At the GGA-PBEsol level, Ta3Cr3N (space group #227) (compare: mixture) shows a PBEsol band gap of 0.00 eV.
According to GGA-PBEsol, lutetium orthoaluminate (space group #62) (compare: mixture) has a PBEsol band gap of 5.84 eV.
At the GGA-PBEsol level, Ni3Si2 (space group #63) (compare: mixture) shows a PBEsol band gap of 0.00 eV.
At the GGA-PBEsol level, CaPd2As2 (space group #139) (compare: mixture) shows a PBEsol band gap of 0.00 eV. Experimentally, it has a band gap of 0 eV (ThCr2Si2 type, collapsed tetragonal, a metal, no gap).
According to GGA-PBEsol, Rh2SnAs (space group #14) (compare: mixture) has a PBEsol band gap of 0.00 eV.
According to GGA-PBEsol, Ti2Ta4Al7 (space group #166) (compare: mixture) has a PBEsol band gap of 0.00 eV.
At the GGA-PBEsol level, KAg2 (space group #194) (compare: elements) shows a PBEsol band gap of 0.00 eV.
At the GGA-PBEsol level, Sr3Hg3Sn2 (space group Cmcm) (compare: mixture) shows a PBEsol band gap of 0.00 eV.
At the GGA-PBEsol level, Y4AsTe3 (space group #65) (compare: mixture) shows a PBEsol band gap of 0.00 eV.
According to GGA-PBEsol, Sr4Ta2O9 (space group #165) (compare: structure) has a PBEsol band gap of 4.18 eV. Measurements on Sr4Ta2O9 (cubic) find a band gap of 4.81 eV (powder).